Calculated properties

LaNi$_{4}$Ge (Cmmm) by DFT (r2SCAN) → calculated band gap 0.0 eV
SrZn2Te3 (P-3m1) by DFT (r2SCAN) → calculated band gap 0.0 eV